Al1 P1 S1 Zn1 (R3m, rhombohedral) (biaxial ε$_{∥}$ = +2%, (10$\bar{1}$0) plane) was studied in PBE0-1/3, where its theoretical E$_{g}$ (direct) equals 4.131 eV.
Within DFT-PBEsol, Pt2 Rh1 Sc1 (P4/mmm, tetragonal) (uniaxially strained by +2% along [100]) is found to have a lowest ω$_{opt}$(Γ) (< 0 if imaginary) of 120.9 1/cm.